DFT (r2SCAN) gives monoclinic Y<sub>2</sub>AlN<sub>3</sub> (C2/m, monoclinic) a formation energy of -1.55 eV per atom.
DFT-PBEsol gives rhombohedral Co<sub>2</sub>NiCu<sub>2</sub> (R-3m, rhombohedral) a formation energy of 0.06 eV per atom.
DFT-PBEsol predicts that Y2PdAg (P4/mmm) has a formation energy of -0.60 eV per atom.
DFT (r2SCAN) predicts that TaNbMoMn (F-43m) has a formation energy of -0.05 eV per atom.
hybrid DFT (HSE06) gives orthorhombic ZrPdIn<sub>2</sub> (Cmcm, orthorhombic) (remark: doubtful: it includes the strain energy of another functional's geometry) a formation energy of -0.54 eV per atom.
rMS-RPBEl gives cubic Sc<sub>2</sub>RhZn (Fm-3m, cubic) (remark: doubtful: it includes the strain energy of another functional's geometry) a formation energy of -0.67 eV per atom.
DFT (r2SCAN) gives CsZn₂BO₃Cl₂ (R32, #155) a formation energy of -2.06 eV per atom.
DFT (r2SCAN) gives monoclinic VIr<sub>2</sub>Te<sub>6</sub> (C2/m, monoclinic) a formation energy of -0.38 eV per atom.
PET-MAD-S 1.6 (machine-learned potential) predicts that monoclinic CsK<sub>3</sub>Li<sub>2</sub>Sb<sub>2</sub> (Pm, monoclinic) has a formation energy of -0.60 eV per atom.
PET-OMat-S (machine-learned potential) predicts that hexagonal Zr<sub>4</sub>RuAlC<sub>2</sub> (P-6m2, hexagonal) has a formation energy of -0.59 eV per atom.
DFT-PBEsol predicts that monoclinic tantalum(IV) oxide (P2<sub>1</sub>/c, monoclinic) has a formation energy of -2.68 eV per atom.
DFT-PBEsol gives orthorhombic Ca<sub>2</sub>GeAs<sub>2</sub> (Cmc2<sub>1</sub>, orthorhombic) a formation energy of -0.82 eV per atom.
DFT-PBEsol predicts that tetragonal MgGa<sub>2</sub>Al<sub>2</sub> (I4/mmm, tetragonal) has a formation energy of -0.04 eV per atom.
rVV10 gives monoclinic InTaOBr<sub>4</sub> (C2, monoclinic) a formation energy of -1.54 eV per atom.
DFT (r2SCAN) gives monoclinic CoTi<sub>2</sub>S<sub>4</sub> (C2/m, monoclinic) a formation energy of -1.31 eV per atom.
AM05 gives CsRbInBiI6 (R3) (remark: doubtful: it includes the strain energy of another functional's geometry) a formation energy of -0.97 eV per atom.
DFT-PBEsol predicts that monoclinic copper diphosphide (P2<sub>1</sub>/c, monoclinic) has a formation energy of -0.16 eV per atom. In experiments on it, the formation enthalpy is -29 kcal/mol (298 K).
hybrid DFT (HSE06) gives Ru2CuAl3 (Pmma) (remark: doubtful: it includes the strain energy of another functional's geometry) a formation energy of -0.71 eV per atom.
BLYP predicts that tetragonal YScTe (P4/nmm, tetragonal) (remark: doubtful: it includes the strain energy of another functional's geometry) has a formation energy of -0.78 eV per atom.
DFT-PBEsol gives Mg6SSe5 (C2/m) a formation energy of -1.30 eV per atom.
DFT-PBEsol predicts that rhombohedral HfTaCN (R-3m, rhombohedral) has a formation energy of -1.20 eV per atom.
vdW-DF-cx predicts that BaMg6Ag2 (P4/mmm) (remark: doubtful: it includes the strain energy of another functional's geometry) has a formation energy of -0.12 eV per atom.
DFT-PBEsol gives tetragonal Ta<sub>8</sub>BP<sub>3</sub> (P422, tetragonal) a formation energy of -0.67 eV per atom.
hybrid DFT (HSE06) predicts that BaRh2In (P63/mmc) (remark: doubtful: it includes the strain energy of another functional's geometry) has a formation energy of -0.45 eV per atom.
DFT (r2SCAN) predicts that orthorhombic In<sub>3</sub>La<sub>2</sub>YGa<sub>3</sub> (Amm2, orthorhombic) has a formation energy of -0.64 eV per atom.
r2SCAN+rVV10 predicts that hexagonal Hf<sub>3</sub>RhCo<sub>2</sub>Al<sub>3</sub> (P-62m, hexagonal) has a formation energy of -0.63 eV per atom.
r2SCAN+rVV10 predicts that PdNiIn2Bi (P3m1) (remark: doubtful: it includes the strain energy of another functional's geometry) has a formation energy of -0.18 eV per atom.
r2SCAN+SOC predicts that tetragonal Lu<sub>5</sub>ScAl<sub>2</sub>N (I4mm, tetragonal) has a formation energy of -0.66 eV per atom.
r2SCAN+rVV10 predicts that orthorhombic Hf<sub>3</sub>Sc<sub>3</sub>Rh<sub>4</sub>In<sub>6</sub> (Amm2, orthorhombic) (remark: doubtful: it includes the strain energy of another functional's geometry) has a formation energy of -0.72 eV per atom.
mBEEF gives rhombohedral MgScS<sub>2</sub> (R-3m, rhombohedral) (remark: doubtful: it includes the strain energy of another functional's geometry) a formation energy of -1.71 eV per atom.
PBEsol+D3 predicts that trigonal RbLiGeF<sub>6</sub> (P312, trigonal) (remark: doubtful: it includes the strain energy of another functional's geometry) has a formation energy of -2.81 eV per atom.
r2SCAN+SOC predicts that tetragonal TaPt (P4/mmm, tetragonal) has a formation energy of -0.69 eV per atom.